Calculated properties

HSE06 gives CoBe₄Ga in F-43m, no. 216 a calculated direct gap E_g^dir of 1.02 eV and a calculated band-gap energy (incl. SOC) of 0.11 eV.